TM gives ZrAu2Al (Fm-3m, #225) a D(E) averaged from about 0.4 eV below to about 0.4 eV above EF of 0.361 states/eV per atom.